First-principles data

TiSnTe4 (P2/m) (+2% uniaxial strain along [010]) was studied in r2SCAN+D3(BJ)-ATM, where its cell volume per atom equals 30.8 Å^3/atom.